Calculated properties

compound; space group; system; theory; remark; result
Ta72Si18N10 as a non-crystalline solid; -; from a melt-quench simulation; DFT-PBEsol; a learned potential made the glass; "shortest N–N distance 2.60 angstrom; shortest N–Si distance 2.72 angstrom; shortest N–Ta distance 2.01 angstrom; shortest Si–Si distance 2.35 angstrom; shortest Si–Ta distance 2.44 angstrom; shortest Ta–Ta distance 2.56 angstrom"
amorphous indium zinc oxide with an atomic In:Zn ratio of 5:1; -; "O atom (bonded to 3 In; 3.72 Å from the defect) at interstitial H (charge +1; as a hydroxyl; nearest metals In at 2.4 Å, In at 2.6 Å, Zn at 2.8 Å, In at 2.8 Å and In at 2.8 Å)"; HSE06 on r²SCAN geometries; "such values missed their lab check; a learned potential made the glass"; ¹⁷O NMR quadrupolar coupling parameter C_Q 5.25 MHz
amorphous indium gallium zinc oxide with an atomic ratio of In:Ga:Zn = 1:2:1; -; "O atom (bonded to 1 In and 2 Ga; 3.67 Å from the defect) at interstitial H (charge +1; as a hydroxyl; nearest metals In at 2.6 Å, Zn at 2.7 Å, In at 2.8 Å, Zn at 2.9 Å and In at 3.0 Å)"; HSE06 on r²SCAN geometries; "such values missed their lab check; a learned potential made the glass"; ¹⁷O NMR quadrupolar coupling parameter C_Q 4.94 MHz
gas-phase abstraction from Ga(C2H5)3 by atomic fluorine to form Ga(CH3CH)(C2H5)2 and HF; -; -; ωB97M-V//ωB97X-D3(BJ); -; "κ_Eckart (highest TS, 100 °C) 1; κ_Eckart (highest TS, 200 °C) 1; κ_Eckart (highest TS, 300 °C) 1; κ_Eckart (highest TS, 400 °C) 1"
hexagonal Pd2Si (dipalladium silicide); P-62m, no. 189; Fe2P-type, uniaxial tension along [10-10], other stress components relaxed; DFT-PBEsol; past the first instability in r2SCAN; "σ_true (tension, ε = 5%) 4.94 GPa; σ_true (tension, ε = 7.5%) 7.06 GPa; σ_true (tension, ε = 10%) 8.24 GPa; σ_true (tension, ε = 12.5%) 9.52 GPa; σ_true (tension, ε = 15%) 10.8 GPa; σ_true (tension, ε = 17.5%) 12.4 GPa"
AlF on the Al-terminated (100) surface of NiAl; -; -; detailed balance with unit sticking on RPBE//rev-vdW-DF2; the same calculation in rev-vdW-DF2 missed its lab check on binding energies; "log₁₀ of the desorption rate coefficient in s⁻¹ at 200 °C -8.3; log₁₀ of the desorption rate coefficient in s⁻¹ at 300 °C -4.1; log₁₀ of the desorption rate coefficient in s⁻¹ at 400 °C -1.2"
Ga vacancy near the a-HfO2/a-InGaZnO4 heterojunction; -; at a depth of 1.0 Å in amorphous InGaZnO4 from interface 1; DFT-HSE06; "one site in one model; a metastable level; the glass itself may hold the carrier; the defect moves or rebonds away from this site; this method missed its lab check"; -2/-3 trap level above the valence band edge of amorphous InGaZnO4 1.87 eV
clean Ni(111) single-crystal surface; -; ordered monolayer of the phosphonic acid C8H19O3P (R-PO(OH)2 → RPO3H* + ½ H2, R = octyl), packing density 3.85 molecules/nm², 1 per supercell; r²SCAN+rVV10 on rev-vdW-DF2 geometries; "not checked against measurements; uncertain by about 0.2 μB"; adsorption-induced change in the spin magnetic moment of the ferromagnetic slab 0.2 μB per molecule
bare β-Si3N4(0001); -; "C atom (in C3H7O; bonded to 3 H and C; C-C 1.52 Å) of reacted iPrOH (split into C3H7O (on Si) and H (on N)), coverage 0.67 per nm²"; PBEsol ΔSCF on r²SCAN+rVV10 geometries; "not checked against measurements; the surface is metastable, as it has a lower form; other products may be lower"; C 1s core-level shift (CLS) relative to C bonded to 3 H and C in gas-phase iPrOH, averaged over 2 such atoms -0.58 eV
baddeleyite-type hafnium(IV) oxide; -; Fe interstitial (Fe_i), spin magnetic moments of 3 and 4 μB in charge states +3 and +2, respectively; DFT-r2SCAN; "the spin is unsure; a lower electronic state was found; such values missed their lab check"; "Franck–Condon energy EFC in final charge state +3, from the ground-state geometry of initial charge state +2 1.17 eV; SHR in charge state +3, from the geometry of charge state +2 23; energy of the effective phonon mode at charge +3, 1D configuration coordinate for the +3/+2 transition 45 meV; Franck–Condon energy EFC in final charge state +2, from the ground-state geometry of initial charge state +3 1.25 eV; SHR in charge state +2, from the geometry of charge state +3 27; energy of the effective phonon mode at charge +2, 1D configuration coordinate for the +3/+2 transition 41 meV"
ordered Hf0.5Zr0.5O2; Pc, no. 7; C replacing O (CO), O position, neighbour shell 2 Hf + 2 Zr averaging 2.19 Å, spin moment 0 μB at q = +2, 1 μB at q = +1, metastable at q = +1; HISS; "it has rearranged away from the named sites; one charge is never the lowest (negative U); the host also self-traps holes; such values missed their lab check"; PL band width W(0 K) for hole capture by the +1 state 0.51 eV
Ge at the coincidence interface of Ru(0001) with bcc Ta(110); -; areal solute density 1/0.76 nm⁻², commensurate 6:5 surface cells, θ = 19.5°, ε(Ta) = 0.2%, -1.8%; DFT-r2SCAN; "this method missed its lab check; an idealized interface, with no sites tried inside the Ta; the conductor would break within itself first"; "change in Griffith work of interfacial separation per solute atom (Rice-Wang, negative if embrittling), solute on the ruthenium fracture surface -1.15 eV; Δ(2γ_int), solute on the Ru fracture surface -0.24 J m-2"
hydroxylated hexagonal La2O3(0001) at a coverage of 10.0 OH per nm²; -; "band of the antisymmetric Si-C stretch of CH3 bonded to Si (mixed with the rock of CH3 bonded to Si; 2 modes per cell) at the reacting site after the step O-H* + SiMe3(NMe2) → O-SiMe3* + HNMe2, cell covering 1.2 square nanometres"; r²SCAN+rVV10; "one of several forms of this termination; the product may have lower forms"; "mean bond length ⟨r⟩ of the stretching bonds 1.878 angstrom; longitudinal Cartesian force constant between the bonded atoms 14.0 eV/Å²; contrib. of named motion to band 61 %"
interstitial O in amorphous In-Ga oxide (In:Ga = 1:1); -; at a site where it rests at charge 0 as a peroxide ion, with O bonded to Ga at 1.91 Å, In at 2.38 Å, and O bonded to In at 2.12 Å, In at 2.13 Å; DFT-HSE06; "a learned potential made the glass; not checked against measurements, and a related check on crystals missed; one site in one model"; (0/2-) level relative to the valence band maximum 1.85 eV
8-formula-unit BaTiO3 perovskite supercell with 4 La substituted for Ba and 4 Al for Ti; -; single quasirandom supercell relaxed to zero stress, Cc, pseudocubic axes ordered a ≤ b ≤ c; PBEsol on r²SCAN+rVV10 geometries; not checked against measurements; "mean Ba Born charge Z* parallel to a 2.90 e; avg. Ba Born effective charge (BEC, bb component) 2.90 e; average c-axis Born charge of barium 2.91 e; mean La Born charge Z* parallel to a 4.32 e; avg. La Born effective charge (BEC, bb component) 4.32 e; average c-axis Born charge of lanthanum 4.34 e"
bare α-quartz SiO2(0001), closed by siloxane bridges; -; "band of the N-C stretch of CH3 bonded to N (mixed with the C-C stretch of CH3 bonded to C; N-C stretch of CH2 bonded to C and N; 5 modes per cell) at the reacting site after the step Hf(NEtMe)4 → Hf(NEtMe)3* + NEtMe*, cell covering 1.4 square nanometres"; r²SCAN+rVV10; "not checked against measurements; the product may have lower forms"; IIR per cell (E ⊥ surface) 38 km/mol